Simulation summary

one Re atom on a free-standing 1H-WS<sub>2</sub> sheet with an O impurity on one S site of the upper surface (at its deepest site) was studied in r²SCAN+rVV10 (remark: a lower state that displaces an atom of the sheet isn't counted), where its z coordinate relative to the sheet's mid-plane equals -1.53 Å, its Bader effective charge of Re, positive for electron loss equals 0.66 e, its Hirshfeld moment on Re equals 0.31 μB, its total spin moment M<sub>tot</sub> equals 1 μB, its nearest-neighbour Re–S distance equals 2.23 Å and its nearest-neighbour Re–W distance equals 2.25 Å.
one Pb atom on free-standing monolayer h-BN with a 21.8° tilt boundary of pentagons and heptagons, with N-N bonds (at the transition state for passing through) was studied in r²SCAN+rVV10, where its z coordinate relative to the sheet's mid-plane equals 0.16 Å, its Bader effective charge of Pb, positive for electron loss equals 1.24 e, its Hirshfeld moment on Pb equals 0.00 μB, its total spin moment M<sub>tot</sub> equals 0.0 μB, its nearest-neighbour Pb–N distance equals 2.08 Å and its nearest-neighbour Pb–B distance equals 2.15 Å.